Calculated properties

neutral complex [Co(C4H4O6)(H2O)3] in water, octahedral, quartet, ligand bound by 1 alcohol OH and 2 carboxyl O, protonated at alcohol O and coordinated alcohol O; ligand, in any protonation state: L-tartrate by B3LYP-D4/C-PCM with no outer waters -> Co–O_carboxyl bond distance 2.067 angstrom, bond length from Co to the ligand's alcohol OH 2.171 Å, shortest Co–OH2 bond length 2.111 angstrom, maximum Co–O(water) bond length 2.170 angstrom
neutral complex [Co(C3H2O4)(H2O)4] in water, octahedral, quartet, ligand bound by 2 carboxyl O; ligand, in any protonation state: malonate by B3LYP-D4/C-PCM with no outer waters -> Co–O_carboxyl bond distance 2.046 angstrom, shortest Co–OH2 bond length 2.146 angstrom, maximum Co–O(water) bond length 2.174 angstrom
neutral complex [Co(C2O4)(H2O)4] in water, octahedral, quartet, ligand bound by 2 carboxyl O; ligand, in any protonation state: oxalate by B3LYP-D4/C-PCM with no outer waters -> Co–O_carboxyl bond distance 2.069 angstrom, shortest Co–OH2 bond length 2.131 angstrom, maximum Co–O(water) bond length 2.159 angstrom